* a shorted capacitor of polar (Pca21) HfO2 (001) between N-ended VN(111) electrodes, 8 cation planes thick, rock-salt VN strained to fit the film, abrupt single-domain model, polarization counted from cubic fluorite, at the interface that the polarization points toward: r2SCAN+rVV10 (remark: not checked against measurements; an electrode reconstructed; the film reconstructed here) areal density of contacts from the film's Hf to the electrode's V 22.9 per nm², shortest length of contacts from the film's Hf to the electrode's V 2.93 Å, mean length of contacts from the film's Hf to the electrode's V 3.43 Å